DD-r²SCAN gives the complex formed by a substitutional tin impurity at the silicon site and potassium at an interstitial site in α-quartz SiO2 (ground-state structure at each charge state q) (remark: depends on the cell's size; not checked against measurements) a relaxation volume (charge +1, Fermi level at the valence band top) of 41.8 Å³, a relaxation volume (charge +1, Fermi level at the conduction band bottom) of 62.5 Å³, a slope of the formation energy with tensile biaxial strain in the (001) plane (charge +1, Fermi level at the valence band top) of -176 meV/%, a slope of the formation energy with tensile strain under uniaxial stress along [100] (charge +1, Fermi level at the valence band top, minimum over orientations) of -107 meV/% and a slope of the formation energy with tensile strain under uniaxial stress along [100] (charge +1, Fermi level at the valence band top, maximum over orientations) of -24 meV/%.

HSE06 predicts that the complex formed by a substitutional lanthanum impurity at the aluminum site and a substitutional zinc impurity at the aluminum site in α-Al2O3 (ground-state structure at each charge state q) (remark: not checked against measurements) has a relaxation volume (charge 0) of 22.2 Å³.